Calculated properties

ωB97X-D3(BJ) run on gas-phase reaction Ti(OH)Br₃ + H₂O → Ti(OH)₂Br₂ + HBr finished: length of the reacting Ti–Br bond in the first reactant = 2.32 Å, Mayer bond order of the reacting Ti-Br bond in the first reactant = 1.15, q(Ti) (Hirshfeld, reactant 1) = 0.41 e, bond distance d(H–O) (reactant 2, reacting bond) = 0.96 Å, H–O Mayer bond order in the second reactant (reacting bond) = 1.00
ωB97X-D3(BJ) run on gas-phase reaction TiBr₃F + HF → TiBr₂F₂ + HBr finished: length of the reacting Ti–Br bond in the first reactant = 2.31 Å, Mayer bond order of the reacting Ti-Br bond in the first reactant = 1.20, q(Ti) (Hirshfeld, reactant 1) = 0.43 e, bond distance d(H–F) (reactant 2, reacting bond) = 0.93 Å, H–F Mayer bond order in the second reactant (reacting bond) = 0.97
ωB97X-D3(BJ) run on gas-phase reaction TiBr₂I₂ + HI → TiBrI₃ + HBr finished: length of the reacting Ti–Br bond in the first reactant = 2.30 Å, Mayer bond order of the reacting Ti-Br bond in the first reactant = 1.24, q(Ti) (Hirshfeld, reactant 1) = 0.24 e, bond distance d(H–I) (reactant 2, reacting bond) = 1.61 Å, H–I Mayer bond order in the second reactant (reacting bond) = 0.99
ωB97X-D3(BJ) run on the gas-phase protolysis Ti(CH3O)3Br + CH3OH → Ti(CH3O)4 + HBr finished: length of the reacting Ti–Br bond in the first reactant = 2.39 Å, Mayer bond order of the reacting Ti-Br bond in the first reactant = 0.93, q(Ti) (Hirshfeld, reactant 1) = 0.58 e, bond distance d(H–O) (reactant 2, reacting bond) = 0.96 Å, H–O Mayer bond order in the second reactant (reacting bond) = 0.98
ωB97X-D3(BJ) run on product adduct in the gas-phase ligand-exchange reaction of TiBr₄ with In(CH₃)₃ to give Ti(CH₃)Br₃ and In(CH₃)₂Br, spin multiplicity 1 finished: distance between the Ti and Br atoms whose bond is broken in the reaction = 2.61 Å, Mayer bond index of the Ti-Br bond that the reaction cleaves = 0.65, distance between the In and C atoms whose bond is broken in the reaction = 4.28 Å, Mayer bond index of the In-C bond that the reaction cleaves = 0.00, titanium–carbon distance for the bond that the reaction forms = 2.02 Å, MBO of the Ti–C bond that forms in the reaction = 1.24